DFT results

amorphous InGaZnO4 (cooled at 270 K/ps), Zn atom (bonded to 3 O and 1 H; to 4 O without the defect; 1.97 Å from the defect) at an O vacancy holding one H (charge -1; as H on metal; the missing O was bonded to 1 In, 1 Ga and 2 Zn; nearest metals Ga at 1.9 Å, In at 2.2 Å, Zn at 2.2 Å, Zn at 2.7 Å and Zn at 3.6 Å) | LAK on r2SCAN geometries (remark: such values missed their lab check; a learned potential made the glass; it may ionize in a larger cell; metals trap two of the electrons, and in HSE06 such forms are almost never as stable as charge +1) | ⁶⁷Zn NQCC (C_Q): -34.7 MHz
an O vacancy holding two H in amorphous In-Ga-Zn oxide (In:Ga:Zn = 5:1:6) | r²SCAN (remark: a learned potential made the glass; not checked against measurements) | std. dev. of the lowest single-hop energy barrier over sites, H migration among metal sites, charge state 0: 0.46 eV
Mo(110) (clean surface), Mo(CO)6 adsorbed on a full inhibitor layer of butylphosphonic acid (bound by BuPO3H2 → PC4H10O3* + ½ H2; 5.9 per nm²), less one molecule per cell,, 1.54 nm² supercell | transition-state theory on r2SCAN+rVV10 (remark: not checked against measurements; the reference layer relaxed to a lower form; with estimated vibrations) | log10 of the molecular desorption rate constant in s⁻¹ at 150 °C: 12.5
gallium nitride (GaN), defect pair of substitutional oxygen on the nitrogen site and a gallium vacancy, charge -1, spin 1/2, about C1 symmetry, nucleus: N with 4 Ga at 1.95 to 1.96 Å, 2.98 Å from the atom with the most spin | r2SCAN on HSE06 geometries | ¹⁴N quadrupole coupling constant e²qQ/h: 0.09 MHz | site spin magnetisation (Voronoi-cell integration): 0.040 electrons